Calculated properties

crystal, symmetry, functional, result
Ba₂In₃Sn, #25, r²SCAN, width of hyperbolic range 0.00 eV; mean interband ε2 from 800 to 2500 nm 15
NiN₂Se₂, #12, r2SCAN+rVV10, nearest neighbours (N–N) 1.09 Å; nearest neighbours (Ni–Se) 2.37 Å